Calculated properties

CuCaBaO3 (C2/m) (at 600 K) was studied in r2SCAN, where its phonon frequency below which 50% of the heat is carried for a grain size of 100 nm equals 74 cm-1 and its phonon frequency below which 90% of the heat is carried for a grain size of 100 nm equals 320 cm-1.
ytterbium thioaluminate (Cccm) (at 300 K) was studied in r2SCAN, where its phonon frequency below which 50% of the heat is carried for a grain size of 100 nm equals 137 cm-1 and its phonon frequency below which 90% of the heat is carried for a grain size of 100 nm equals 321 cm-1.